{"formula": "AgBi3O4Br2", "sg": "Amm2", "case": "(110) surface, 5.9 Å film", "xc": "vdW-DF3-opt1", "remark": "doubtful: it includes the strain energy of another functional's geometry", "surface energy σ [J/m2]": 0.71}